Compound	Symmetry	System	Method	Remark	Result
Mg2GeSnN4	Pc	-	PBE+D3(BJ)	-	theoretical smallest direct gap 1.759 eV
ordered Zn$_{0.5}$Hg$_{0.5}$S$_{0.5}$Te$_{0.5}$	R3m, no. 160	-	MACE-MPA-0 (machine-learned potential)	-	bulk modulus 45 GPa
rhombohedral BiAgSe$_2$	R$\bar{3}$m, no. 166	+3.6% strain along the [11$\bar{2}$0] axis, no transverse cell relaxation	MACE-MPA-0 (machine-learned potential)	without LO-TO splitting	top optical phonon 144 cm-1
TiSiS$_4$	P$\bar{4}$m2, no. 115	-	PBE+D3(BJ)	-	lowest optical phonon at the zone centre (negative if imaginary) 42.58 cm⁻¹